Computed values

Crystal & Space group & Theory & Remark & Result \\
\hline
Sr3Ca3Ga4As8 & C2 & r2SCAN+D3(BJ) & - & directional harmonic mean hole mass ⟨1/m$_h$*⟩⁻¹ 0.261 m₀; alloy formation enthalpy from the C2/c parent compounds Ca$_3$Ga$_2$As$_4$ and Sr$_3$Ga$_2$As$_4$ 7.402 meV per atom \\
YGe$_2$TaO$_8$ & I$\bar{4}$m2 & GAM & - & directional harmonic mean hole mass ⟨1/m$_h$*⟩⁻¹ 2.765 m₀ \\
Zn2OS & Pmmn & mBEEF & - & directional harmonic mean hole mass ⟨1/m$_h$*⟩⁻¹ 0.636 m₀ \\
RbB$_2$NbO$_6$ & R$\bar{3}$ & AM05 & doubtful & directional harmonic mean hole mass ⟨1/m$_h$*⟩⁻¹ 2.018 m₀ \\
LiLuS2 & R-3m & vdW-DF2 & - & directional harmonic mean hole mass ⟨1/m$_h$*⟩⁻¹ 0.925 m₀; Hill shear modulus 29.78 GPa; isotropic Young's modulus in the Voigt–Reuss–Hill (VRH) scheme 74.29 GPa; elastic tensor component C$_{11}$ 115.2 GPa; elastic tensor component C$_{12}$ 29.05 GPa \\
TiSn$_3$S$_5$Se$_3$ & R3m & DFT-r2SCAN & - & directional harmonic mean hole mass ⟨1/m$_h$*⟩⁻¹ 0.652 m₀ \\
ordered Cd$_{0.6}$Mg$_{0.4}$S$_{0.8}$Se$_{0.2}$ & R3m & DFT-r2SCAN & - & directional harmonic mean hole mass ⟨1/m$_h$*⟩⁻¹ 0.470 m₀ \\
LiIn3Sb2Te2 & P-4m2 & HLE17 & - & directional harmonic mean hole mass ⟨1/m$_h$*⟩⁻¹ 0.164 m₀ \\
Mg$_2$In$_2$Se$_5$ & P$\bar{3}$m1 & TASK & - & directional harmonic mean hole mass ⟨1/m$_h$*⟩⁻¹ 0.814 m₀ \\
CsRbZnS & F$\bar{4}$3m & WC & - & directional harmonic mean hole mass ⟨1/m$_h$*⟩⁻¹ 0.965 m₀; elastic tensor component C$_{13}$ 24.63 GPa; elastic tensor component C$_{33}$ 28.58 GPa \\
Ag2SrI4 & C2/m & SCAN & - & directional harmonic mean hole mass ⟨1/m$_h$*⟩⁻¹ 0.877 m₀ \\
CsBa$_2$O$_6$At & R$\bar{3}$ & DFT-r2SCAN & - & directional harmonic mean hole mass ⟨1/m$_h$*⟩⁻¹ 1.930 m₀ \\
Rb$_2$AcLaSe$_4$ & P2/m & DFT-r2SCAN & - & directional harmonic mean hole mass ⟨1/m$_h$*⟩⁻¹ 0.671 m₀ \\
TiSiC2 & P63mc & DFT (LDA) & - & directional harmonic mean hole mass ⟨1/m$_h$*⟩⁻¹ 0.612 m₀ \\
NaZrPO$_5$ & C2/c & DFT (LDA) & doubtful & directional harmonic mean hole mass ⟨1/m$_h$*⟩⁻¹ 0.871 m₀ \\
Ca$_2$S$_3$O$_3$ & C2 & DFT-r2SCAN & - & directional harmonic mean hole mass ⟨1/m$_h$*⟩⁻¹ 0.813 m₀; frequency of the highest optical mode at Γ in the computed cell 803.7 cm-1 \\
Li$_2$ZnSi & F$\bar{4}$3m & HLE16 & - & directional harmonic mean hole mass ⟨1/m$_h$*⟩⁻¹ 0.177 m₀ \\
ordered ZnSe$_{0.4}$Te$_{0.6}$ & R3m & MS1 & - & directional harmonic mean hole mass ⟨1/m$_h$*⟩⁻¹ 0.246 m₀ \\
RaMgBiH & P3m1 & DFT-PBEsol & - & directional harmonic mean hole mass ⟨1/m$_h$*⟩⁻¹ 0.686 m₀; Hill shear modulus 22.30 GPa; isotropic Young's modulus in the Voigt–Reuss–Hill (VRH) scheme 54.44 GPa; elastic tensor component C$_{11}$ 77.50 GPa; elastic tensor component C$_{12}$ 25.23 GPa \\
K$_2$InLiTeSe & I2$_1$2$_1$2$_1$ & r2SCAN+D4 & doubtful & directional harmonic mean hole mass ⟨1/m$_h$*⟩⁻¹ 0.892 m₀ \\
HfThCl$_8$ & I$\bar{4}$m2 & DFT-PBEsol & - & directional harmonic mean hole mass ⟨1/m$_h$*⟩⁻¹ 1.050 m₀; Hill shear modulus 22.52 GPa; isotropic Young's modulus in the Voigt–Reuss–Hill (VRH) scheme 57.38 GPa; frequency of the highest optical mode at Γ in the computed cell 344.6 cm-1; Poisson's ratio (Voigt–Reuss–Hill average) 0.274; speed of sound (longitudinal, polycrystalline) 3.912 km/s \\
InGaTe$_5$ & Cmc2$_1$ & DFT (LDA) & doubtful & directional harmonic mean hole mass ⟨1/m$_h$*⟩⁻¹ 0.731 m₀ \\
Sn$_3$As$_2$S$_6$ & P$\bar{3}$ & TM & - & directional harmonic mean hole mass ⟨1/m$_h$*⟩⁻¹ 0.299 m₀ \\
Ba$_2$SrMgZn$_2$Se$_6$ & C2/m & DFT-PBEsol & - & directional harmonic mean hole mass ⟨1/m$_h$*⟩⁻¹ 0.515 m₀; Hill shear modulus 20.84 GPa; isotropic Young's modulus in the Voigt–Reuss–Hill (VRH) scheme 51.26 GPa; Poisson's ratio (Voigt–Reuss–Hill average) 0.230; speed of sound (longitudinal, polycrystalline) 3.402 km/s \\